DFT results

Li$_{2}$Lu$_{2}$Pd$_{2}$PbSi [R3m] by PET-OMat-S (machine-learned potential) => elastic constant C$_{44}$ 29.38 GPa, isotropic Poisson ratio (VRH) 0.314, longitudinal sound velocity v$_{l}$ (polycrystalline) 3.770 km/s, transverse sound velocity v$_{t}$ of the polycrystalline aggregate 1.965 km/s, Debye temperature (elastic) 251.1 K
Sn$_{3}$Ge$_{12}$Pb [P3m1] by BLYP => formation enthalpy 0.08 eV/atom
Ba$_{2}$SbTaO$_{6}$ [R-3], P = 6 GPa by HSE06@PBE => computed smallest valence-to-conduction band gap at the same k-point 2.618 eV
CoNi$_{12}$Au$_{3}$ [P4/mmm] by DFT (PBEsol) => density of states within about 0.4 eV of the Fermi energy 1.460 states/eV per atom, spin polarization P close to the Fermi level -59.75 %, shear modulus (VRH average) 89.32 GPa, isotropic Young's modulus in the Voigt–Reuss–Hill (VRH) scheme 235.6 GPa, elastic constant C$_{11}$ 292.1 GPa, elastic constant C$_{12}$ 181.9 GPa
ordered Hg$_{0.75}$Cd$_{0.25}$S [P-43m], with the lattice vectors of Pb$_{3}$CdS$_{4}$ by HSE06 hybrid DFT => computed E$_{g}$ 0.30 eV
TaSe$_{2}$ [Fmm2], biaxial ε$_{∥}$ = +1%, (010) plane by r2SCAN+D3(BJ) => unit-cell edge length a 3.492 angstrom, lattice parameter b 13.00 angstrom, c-axis length 6.014 angstrom, mass density 8.245 g/cm^3, average nearest-neighbor distance 2.597 angstrom, shortest bond length from Se to its first coordination sphere 2.597 angstrom; vs experimental value: unstrained TaSe2 (2H, P63/mmc): density = 8.66 g/cm³
VAlO$_{3}$ [P6$_{3}$/mmc], UUDD spin arrangement by HSE06 hybrid DFT => largest single-site spin moment (m$_{max}$) 1.872 Bohr magnetons, total energy difference ΔE relative to the FM-initialised state 0.015 meV per V atom
FeAu$_{7}$ [I4/mmm] by BEEF-vdW (remark: doubtful: it includes the strain energy of another functional's geometry) => formation enthalpy 0.16 eV/atom
wurtzite ZnSe [P6$_{3}$mc], -0.75% [1-100] uniaxial strain by DFT (PBEsol) => computed smallest valence-to-conduction band gap at the same k-point 1.261 eV; vs experimental value: unstrained ZnSe (wurtzite, P63mc): band gap = 2.83 eV (300 K)
Ba2RuPbS6 [P4/mmm] by MACE-MPA-0 (machine-learned potential) => lowest optical-branch frequency at the BZ center (negative for an imaginary mode) -237.1 cm^-1
monoclinic Cu$_{2}$GeS$_{3}$ [Cc] by AM05 (remark: doubtful: it includes the strain energy of another functional's geometry) => formation enthalpy -0.29 eV/atom; vs experimental value: formation enthalpy = -213.7 kJ/mol (298 K, EMF)
Cu$_{4}$Zn$_{2}$SiGeS$_{8}$ [C2], +3% [010] uniaxial strain by MACE-MPA-0 (machine-learned potential) => atomic volume 18.9 Å^3/atom
Mg$_{4}$Ag$_{2}$Au$_{4}$InHg [P2/m] by DFT (PBEsol) => density of states within about 0.4 eV of the Fermi energy 0.252 states/eV per atom
C6Al2Cl10N2Te4 [P-1] by rVV10 => CBM effective mass 1.23 m_e
BaAl2SnO6 [P4/mmm] by rigid-ion Morse (force field) => atomic volume 10.7 Å^3/atom
Ni$_{2}$SbAsO$_{8}$ [Imm2] by DFT (PBEsol) => atomic volume 9.8 Å^3/atom
HfZrTa$_{4}$Mo$_{2}$C$_{6}$ [Pm], biaxial ε$_{∥}$ = +0.75%, (010) plane by DFT (PBEsol) => density of states within about 0.4 eV of the Fermi energy 0.327 states/eV per atom, energy relative to the unstrained structure 2.326 meV per atom, average in-plane normal stress (+ tensile, − compressive) 4.128 GPa
Al7N5As2 [R3m] by mTASK => computed E$_{g}$ 0.00 eV
LuZr$_{4}$In [Cmmm] by PET-MAD-S 1.6 (machine-learned potential) (remark: without LO-TO splitting) => maximum zone-center phonon frequency (no LO-TO splitting) 157 cm^-1
Sr$_{2}$Cu$_{2}$O$_{5}$ [Pbam], -2.4% [100] uniaxial strain by r2SCAN+SOC => computed E$_{g}$ 0.00 eV
Ti$_{2}$GaC [R3m] by r2SCAN+SOC => density of states within about 0.2 eV of the Fermi energy 0.294 states/eV per atom, mean Fermi velocity ⟨v$_{F}$⟩ 4.807 10⁵ m/s
Ta$_{4}$VW [C2/m], shear strain of +0.75% between the [010] and [001] directions by DFT-LDA => density of states within about 0.2 eV of the Fermi energy 1.240 states/eV per atom
TiNbCu$_{4}$Al$_{2}$ [P4/mmm], biaxial ε$_{∥}$ = +1%, (001) plane by PBEsol+DMFT => largest screened d-shell local moment in the paramagnetic phase 0.479 Bohr magnetons, largest instantaneous d-electron local moment 1.768 Bohr magnetons, quasiparticle mass renormalization 1.313
Zr$_{2}$ScN [P6$_{3}$/mmc] by DFT (PBEsol) => density of states within about 0.2 eV of the Fermi energy 1.124 states/eV per atom